According to HSE06 on r2SCAN geometries, an In atom (bonded to 5 O at 2.07 to 2.27 Å) (the lower in coupling of 2 such) in amorphous indium zinc oxide with an atomic In:Zn ratio of 5:1 (undefected host, quenched structure no. 2) (remark: such values missed their lab check, which had only other elements; a learned potential made the glass) has a C_Q(¹¹⁵In) of -118 MHz. According to HSE06 on r2SCAN geometries, an O atom (bonded to 1 In and 2 Ga at 1.84 to 2.12 Å) in a-InGaZnO (In:Ga:Zn = 1:3:2) (undefected host, quenched structure no. 2) (remark: such values missed their lab check; a learned potential made the glass) has a ¹⁷O quadrupole coupling constant (C_Q) of 5.88 MHz. At the PBE0-D3(BJ)//ωB97X-D3(BJ) level, the reaction AsH2(OH)(g) + e⁻ → AsH(OH)(g) + H⁻(g) (remark: not checked against measurements) shows a 0 K thermochemical limit for the reaction of 2.24 eV. According to r2SCAN+rVV10//rev-vdW-DF2, the sublimation Ga2(OtBu)2(Me)2Cl2(s) → Ga2(OtBu)2(Me)2Cl2(g) (molecular crystal, space group P21/c, 2 formula units per primitive cell) (remark: the same calculation in rev-vdW-DF2 missed its lab check on differences between like compounds) has an electronic sublimation energy (no vibrational corrections) of 105.7 kJ/mol and an enthalpy of sublimation at 298 K, estimated as the static sublimation energy minus 2RT of 100.7 kJ/mol. At the r2SCAN+rVV10 level, tungsten-site potassium (KW) in 2H-tungsten diselenide (remark: this charge state isn't settled) shows a potassium Bader net charge at a total defect charge of -1 of 0.62 e and a potassium Bader net charge at a total defect charge of -2 of 0.61 e. According to PBEsol, anatase TiO2 with 4 Sc for Ti and 4 Ta for Ti in 8 formula units (lowest arrangement found, stress-free) (remark: the same calculation in r2SCAN+rVV10 missed its lab check; these methods wrongly put other TiO2 phases below rutile) has an energy relative to rutile of -26.6 meV per formula unit. At the r2SCAN ΔSCF on r2SCAN+rVV10 geometries level, an N atom (in C6H19N2Si, which has no bond to the surface; bonded to 2 C and Si) of reacted SiMe2(NMe2)2 (turned into C6H19N2Si (with H from the slab, with no bond to the surface)) on Ru(0001), with a full layer of H in fcc hollows (coverage 0.99 per nm²) (remark: not checked against measurements; other products may be lower; the hole is probably overscreened in this small cell; a charge-transfer final state, so the main line may lie higher) shows a N 1s core-level shift relative to N bonded to 2 C and Si in gas-phase SiMe2(NMe2)2 after adding the work function of the adsorbate-free surface of 1.77 eV and a final-state (screening) part of the N 1s shift (relative to N bonded to 2 C and Si in gaseous SiMe2(NMe2)2, after adding the adsorbate-free surface's work function) of -1.07 eV. According to PBE0-D3(BJ)//ωB97X-D3(BJ), the gas-phase oxidative addition IrCl3 + SiH4 → IrH(SiH3)Cl3 (remark: the same calculation in ωB97M-V missed its lab check on transition metals' reaction enthalpies; a ground state's spin is unsure; a species has a lower, rearranged form; strong spin-orbit coupling is left out) has a ΔH_rxn at 298 K of -111.3 kJ/mol. According to B2GP-PLYP-D3(BJ)//ωB97X-D3(BJ), the gas-phase dissociative ionization e⁻ + InMe(tBu) → In(tBu)⁺ + CH3 + 2 e⁻ (remark: not checked against measurements) has a 0 K thermochemical limit for the reaction of 7.42 eV. According to r2SCAN+rVV10, Ce-substituted Pca2₁ Hf0.5Zr0.5O2, 6.25% of cation sites (epitaxially strained to the (111) plane of the polar phase at +1% biaxial strain, in its own lowest-energy orientation, single Hf15Zr15Ce2O64 SQS) (remark: not checked against measurements) has a relative energy with respect to the ferroelectric Pca2_1 film of 0.0 meV per formula unit. At the HSE06-D3(BJ) on r2SCAN+rVV10 geometries level, a MoSSe monolayer stacked on a WSe2 monolayer in the AbA CaC configuration with its Se-Mo-S planes running upward (sites labeled bottom to top, uppercase for anions and lowercase for cations, strained to the same lattice parameter) (remark: not checked against measurements) shows an electrostatic potential jump from the vacuum below to the vacuum above of -757.2 mV. According to r2SCAN-D4/SMD//B3LYP-D4 with no outer waters, the aqueous half-reaction [Ru(OH)4(H2O)2] + H⁺ + e⁻ ⇌ [Ru(OH)3(H2O)3] (remark: the same calculation in ωB97M-V/SMD missed its lab check; the method's mean absolute error on like measurements is 0.26 V) has a standard electrode potential relative to the standard hydrogen electrode (SHE) of 0.02 V. At the ωB97M-V//ωB97X-D3(BJ) level, the gas-phase ligand exchange AlF3 + Al(C2H5)3 → Al(C2H5)F2 + Al(C2H5)2F (remark: not checked against measurements) shows a ΔH_rxn at 298 K of -38.2 kJ/mol, a ΔG of reaction at 100 °C and 1 bar of -47.8 kJ/mol, a ΔG of reaction at 200 °C and 1 bar of -50.4 kJ/mol, a ΔG of reaction at 300 °C and 1 bar of -53.0 kJ/mol and a ΔG of reaction at 400 °C and 1 bar of -55.6 kJ/mol. At the CCSD(T) with measured sublimation enthalpies and rev-vdW-DF2's formation energy of the solid level, the reaction IrCl(CO)3(g) + SiHCl3(g) + 3/2 H2(g) → IrSi(s) + 3 CO(g) + 4 HCl(g) shows a ΔH_rxn(298 K) of 2.07 eV. According to r2SCAN, slip by [001] on (100) in CuZn (Pm-3m) (remark: not checked against measurements) has a γ_usf with in-plane atomic positions held fixed and relaxation along the plane normal of 1145 mJ/m², a position of the unstable stacking fault as a fraction of the slip vector (normal relaxation only) of 0.5 and a peak restoring shear stress from the GSFE curve, normal-only relaxation of 12.87 GPa. At the r2SCAN level, wurtzite Al0.83Sc0.17N with Y on 8.33% of the cation sites (stress-free, one quasi-random Al36Sc8Y4N48 cell, uniform polarization reversal through the layered hexagonal structure) (remark: not checked against measurements) shows an activation barrier for ferroelectric switching of 163.1 meV per formula unit and a ΔE between final and initial polarization states, E_final − E_initial, with dopants kept on their original sites of 4.0 meV per formula unit. At the B2GP-PLYP-D3(BJ)//ωB97X-D3(BJ) level, gaseous Mo(NtBu)Me2 (name: (tert-butylimido)dimethylmolybdenum) (remark: not checked against measurements; a ground state's spin is unsure; spin-contaminated) shows a vertical detachment energy of the anion of 0.84 eV. At the harmonic transition-state theory on r2SCAN+rVV10//rev-vdW-DF2 level, the reaction CH3NH* → CH2NH* + H* on Si-terminated ZrSi2(021) (axes c < a < b) (remark: the same calculation in rev-vdW-DF2 missed its lab check on barriers) shows a log10 of the forward rate constant in s⁻¹ at 200 °C of -1.5, a log10 of the forward rate constant in s⁻¹ at 300 °C of 1.0, a log10 of the forward rate constant in s⁻¹ at 400 °C of 2.7 and a log₁₀(k_−1/s⁻¹), reverse step, per site with θ = 1 for each reacting adsorbate, T = 300 °C of 4.5. According to ωB97M-V//r2SCAN+rVV10, the reaction O-H* + MoO2Cl2 → O-MoO2Cl* + HCl at a full inhibitor layer of trimethoxy(propyl)silane (bound by Si(nPr)(OMe)3 + H* → SiC5H13O2* + CH4O; 2.5 per nm²), less one molecule per cell, on a-HfO2 slab with 6.7 surface OH per nm² (1.19 nm² surface unit cell) (remark: not checked against measurements; one patch of a glass that a learned potential made; the separated products may be too high) has an overall reaction energy, separated reactants to separated products of -0.64 eV. According to r2SCAN+rVV10, perovskite-type LaScO3 (epitaxial (001) film, +2% in-plane biaxial strain, P21/m symmetry) (remark: not checked against measurements) has an E(strained) − E(stress-free) of 49.4 meV per formula unit and a mean in-plane stress σ_∥ (tension positive) of 5.8 GPa. At the rev-vdW-DF2 level, Cu(111) with adsorbed OCFO (remark: this method missed its lab check) shows a formation energy (gas-phase reference states: H2O, CH4, HF, H2) of 1.80 eV. According to transition-state theory on HSE06-D3(BJ)//r2SCAN+rVV10, the reaction MoCl5 → MoCl4* + Cl* at a full inhibitor layer of butanethiol (bound by BuSH + OH* → C4H9S* + H2O; 2.7 per nm²), less one molecule per cell, on a-TiO2 slab with 4.1 surface OH per nm² (1.46 nm² supercell, gas pressure 10 Pa) (remark: not checked against measurements; from a constrained structure, not a true saddle; one patch of a glass that a learned potential made; the top may be a constrained point on the way into the layer; with estimated vibrations) has a log10 k_fwd (k_fwd in s⁻¹, adsorbed reactant) at 400 °C of 3.5. According to transition-state theory on ωB97M-V//r2SCAN+rVV10, the reaction O-H* + TiCl4 → O-TiCl3* + HCl at a full inhibitor layer of acetic acid (bound by AcOH + OH* → C2H3O2* + H2O; 3.4 per nm²) on amorphous SiO2 with 4.1 OH per nm² (1.45 nm² cell, gas at 10 Pa) (remark: not checked against measurements; one patch of a glass that a learned potential made; the slab has a lower form; with estimated vibrations) has a log10 of the net rate per site in s⁻¹ at 150 °C, ignoring competing reactions of -6.8, a log10 of the net rate per site in s⁻¹ at 250 °C, ignoring competing reactions of -5.7 and a log10 of the net rate per site in s⁻¹ at 350 °C, ignoring competing reactions of -4.8. According to B2GP-PLYP-D3(BJ)//ωB97X-D3(BJ), the gas-phase ion-pair formation e⁻ + Ru(EtCp)Me → RuMe⁺ + EtCp⁻ + e⁻ (remark: not checked against measurements; a ground state's spin is unsure) has a 0 K thermochemical limit for the reaction of 9.96 eV.